First-principles data

SevenNet-0 (machine-learned potential) gives orthorhombic BaSrCuO3 in Imm2, no. 44 a shear modulus (VRH average) of 42.65 GPa and a Young's modulus (Voigt–Reuss–Hill average) of 110.0 GPa. PET-OMAD-S+D3(BJ) (machine-learned potential) gives orthorhombic ordered In0.5Ga0.5As0.375P0.625 in Amm2, no. 38 a shear modulus (VRH average) of 33.48 GPa, a Young's modulus (Voigt–Reuss–Hill average) of 86.70 GPa, a frequency of the highest optical mode at Γ in the computed cell of 366.0 cm⁻¹, an energy relative to the composition-weighted average of InGaAs2 and InGaP2 in their Amm2 forms of 3.121 meV atom⁻¹, a ν_VRH of 0.295 and a Vickers hardness HV from an empirical formula of 5.055 GPa. PET-OMat-S (machine-learned potential) predicts that monoclinic MoCrSi2 in P2_1, no. 4 has a shear modulus (VRH average) of 96.93 GPa, a Young's modulus (Voigt–Reuss–Hill average) of 247.7 GPa, a ν_VRH of 0.278, a speed of sound (longitudinal, polycrystalline) of 7.057 km/s, a polycrystalline transverse sound velocity of 3.915 km/s and a Debye temperature from elastic constants of 546.6 K. PET-OMat-S+D3(BJ) (machine-learned potential) gives trigonal In6Al5GaS6Se6 in P31m, no. 157 a shear modulus (VRH average) of 17.74 GPa, a Young's modulus (Voigt–Reuss–Hill average) of 44.84 GPa, a frequency of the highest optical mode at Γ in the computed cell of 376.8 cm⁻¹ and an energy relative to the composition-weighted average of InGaSSe and InAlSSe in their P3m1 forms of 1.518 meV atom⁻¹. PET-OMat-S (machine-learned potential) predicts that RuCoNiAl in F-43m has a shear modulus (VRH average) of 64.73 GPa, a Young's modulus (Voigt–Reuss–Hill average) of 174.2 GPa, a C11 of 215.9 GPa, a C12 of 174.3 GPa, a C44 of 131.8 GPa and a ν_VRH of 0.346. PET-OMat-S (machine-learned potential) gives monoclinic ordered CoAgSi0.5Ge1.5 in Pm, no. 6 a shear modulus (VRH average) of 33.64 GPa, a Young's modulus (Voigt–Reuss–Hill average) of 90.48 GPa and a frequency of the highest optical mode at Γ in the computed cell of 333.1 cm⁻¹. DFT-LDA predicts that cubic CaSn3Te4 in Pm-3m, no. 221 has a shear modulus (VRH average) of 28.06 GPa, a Young's modulus (Voigt–Reuss–Hill average) of 71.16 GPa, a ν_VRH of 0.268, a speed of sound (longitudinal, polycrystalline) of 3.813 km/s, a polycrystalline transverse sound velocity of 2.147 km/s and a Debye temperature from elastic constants of 226.6 K. DFT (PBEsol) gives CuAu-ordered GaAs0.5P0.5 a shear modulus (VRH average) of 48.09 GPa, a Young's modulus (Voigt–Reuss–Hill average) of 119.5 GPa, an energy relative to the composition-weighted average of GaP and GaAs in their F-43m forms of 8.329 meV atom⁻¹, a ν_VRH of 0.242, a speed of sound (longitudinal, polycrystalline) of 5.439 km/s and a polycrystalline transverse sound velocity of 3.174 km/s. EAM (force field) gives triclinic PtAu3Ag in P1, no. 1 a shear modulus (VRH average) of 31.34 GPa, a Young's modulus (Voigt–Reuss–Hill average) of 88.02 GPa, a frequency of the highest optical mode at Γ in the computed cell of 173.6 cm⁻¹ and an energy relative to the composition-weighted average of Au4Ag and Pt4Ag in their C2/m forms of 117.4 meV atom⁻¹. MACE-MPA-0 (machine-learned potential) gives cubic Zr4CuAuSe8 in F-43m, no. 216 a shear modulus (VRH average) of 13.41 GPa, a Young's modulus (Voigt–Reuss–Hill average) of 37.78 GPa, a frequency of the highest optical mode at Γ in the computed cell of 233.9 cm⁻¹ and an energy relative to the composition-weighted average of Zr2CuSe4 and Zr2AuSe4 in their Fd-3m forms of 1.312 meV atom⁻¹. PET-OMAD-S+D3(BJ) (machine-learned potential) predicts that monoclinic ordered Sb2Se1.5Te1.5 in C2/m, no. 12 has a shear modulus (VRH average) of 21.53 GPa, a Young's modulus (Voigt–Reuss–Hill average) of 56.23 GPa, a ν_VRH of 0.306, a speed of sound (longitudinal, polycrystalline) of 3.377 km/s, a polycrystalline transverse sound velocity of 1.786 km/s and a Debye temperature from elastic constants of 197.6 K. MACE-MPA-0+D3(BJ) (machine-learned potential) gives In2SbP in P-4m2 a shear modulus (VRH average) of 18.45 GPa, a Young's modulus (Voigt–Reuss–Hill average) of 49.67 GPa, an energy relative to the composition-weighted average of InSb and InP in their F-43m forms of 33.23 meV atom⁻¹, a ν_VRH of 0.346, a speed of sound (longitudinal, polycrystalline) of 3.852 km/s and a polycrystalline transverse sound velocity of 1.871 km/s. MACE-MPA-0 (machine-learned potential) predicts that monoclinic Mg5HgSTeSe4 in Cm, no. 8 has a shear modulus (VRH average) of 15.79 GPa, a Young's modulus (Voigt–Reuss–Hill average) of 42.17 GPa, a frequency of the highest optical mode at Γ in the computed cell of 302.6 cm⁻¹ and an energy relative to the composition-weighted average of Mg5HgSTe5 and Mg5HgSSe5 in their Cm forms of 20.94 meV atom⁻¹. DFT (r2SCAN) gives orthorhombic Cs2Rb3KBr6 in Cmmm, no. 65 a shear modulus (VRH average) of 9.32 GPa, a Young's modulus (Voigt–Reuss–Hill average) of 23.54 GPa, a frequency of the highest optical mode at Γ in the computed cell of 98.40 cm⁻¹, an energy relative to the composition-weighted average of CsRbBr2 and RbKBr2 in their P4/mmm forms of 8.092 meV atom⁻¹, a ν_VRH of 0.264 and a speed of sound (longitudinal, polycrystalline) of 2.712 km/s. MACE-MPA-0 (machine-learned potential) predicts that orthorhombic InGaAlAs3 in Imm2, no. 44 has a shear modulus (VRH average) of 26.68 GPa and a Young's modulus (Voigt–Reuss–Hill average) of 70.00 GPa. PET-OMat-S (machine-learned potential) gives Ru2Ni3Si10 in Immm a shear modulus (VRH average) of 40.24 GPa, a Young's modulus (Voigt–Reuss–Hill average) of 111.1 GPa, a frequency of the highest optical mode at Γ in the computed cell of 367.2 cm⁻¹, a ν_VRH of 0.381, a speed of sound (longitudinal, polycrystalline) of 6.346 km/s and a polycrystalline transverse sound velocity of 2.785 km/s. PET-MAD-S 1.6 (machine-learned potential) gives Ta3Nb2C5 in R-3m a shear modulus (VRH average) of 132.0 GPa, a Young's modulus (Voigt–Reuss–Hill average) of 333.7 GPa, a C11 of 404.9 GPa, a C12 of 123.5 GPa, a C13 of 179.0 GPa and a C33 of 345.6 GPa. PET-MAD-S 1.6 (machine-learned potential) predicts that trigonal BeGeAs2 in P3m1, no. 156 has a shear modulus (VRH average) of 47.11 GPa, a Young's modulus (Voigt–Reuss–Hill average) of 114.7 GPa, a C11 of 140.2 GPa, a C12 of 40.67 GPa, a C13 of 22.65 GPa and a C33 of 155.2 GPa. PET-MAD-S 1.6 (machine-learned potential) predicts that Au2Ag7In3 in Amm2 has a shear modulus (VRH average) of 19.43 GPa, a Young's modulus (Voigt–Reuss–Hill average) of 53.62 GPa, a frequency of the highest optical mode at Γ in the computed cell of 159.3 cm⁻¹, a ν_VRH of 0.380, a speed of sound (longitudinal, polycrystalline) of 3.029 km/s and a polycrystalline transverse sound velocity of 1.333 km/s. PET-MAD-S 1.6 (machine-learned potential) predicts that VWMoSi6 in Fmm2 has a shear modulus (VRH average) of 170.7 GPa and a Young's modulus (Voigt–Reuss–Hill average) of 394.8 GPa. SevenNet-l3i5 (machine-learned potential) gives orthorhombic IrSnO4 in Cmmm, no. 65 a shear modulus (VRH average) of 81.49 GPa and a Young's modulus (Voigt–Reuss–Hill average) of 216.5 GPa. PET-OMat-S (machine-learned potential) predicts that tetragonal SrCuNiAs2 in I-4m2, no. 119 has a shear modulus (VRH average) of 34.63 GPa, a Young's modulus (Voigt–Reuss–Hill average) of 89.56 GPa, a C11 of 146.7 GPa, a C12 of 32.11 GPa, a C13 of 51.34 GPa and a C33 of 93.72 GPa. DFT (r2SCAN) predicts that rhombohedral ScGaO3 in R3c, no. 161 has a shear modulus (VRH average) of 83.60 GPa, a Young's modulus (Voigt–Reuss–Hill average) of 219.3 GPa, a C11 of 346.7 GPa, a C12 of 176.1 GPa, a C13 of 117.0 GPa and a C33 of 266.7 GPa. MACE-MPA-0 (machine-learned potential) gives monoclinic Al6SbP2As3 in Cm, no. 8 a shear modulus (VRH average) of 36.45 GPa, a Young's modulus (Voigt–Reuss–Hill average) of 95.12 GPa, a frequency of the highest optical mode at Γ in the computed cell of 394.4 cm⁻¹ and an energy relative to the composition-weighted average of Al2PAs and Al2SbAs in their R3m forms of 0.893 meV atom⁻¹.